Simulation summary

orthorhombic ordered W0.5Mo1.5Ta0.5Nb0.5 (space group Cmm2, orthorhombic) by hybrid DFT (HSE06) → ΔHf -0.08 eV per atom
ScZrN (space group P-6m2) by r2SCAN+SOC → ΔHf -1.39 eV per atom
rhombohedral SnHg4S4Te (space group R3m, rhombohedral) by PET-OMat-S (machine-learned potential) → ΔHf -0.03 eV per atom
orthorhombic HfCdAg2S2Te2 (space group Fmm2, orthorhombic) by vdW-DF3-opt2 → ΔHf -0.50 eV per atom
orthorhombic ordered Hf0.5Ti0.5Si (space group Pmn2_1, orthorhombic) by LAK (remark: doubtful: it includes the strain energy of another functional's geometry) → ΔHf -0.73 eV per atom
tetragonal VHfO4 (space group I4_1md, tetragonal) by DFT (r2SCAN) → ΔHf -3.12 eV per atom
orthorhombic Sc2LiO3H (space group Immm, orthorhombic) by DFT (r2SCAN) → ΔHf -2.65 eV per atom
rhombohedral HfSi3C4 (space group R3m, rhombohedral) by DFT-PBEsol → ΔHf -0.11 eV per atom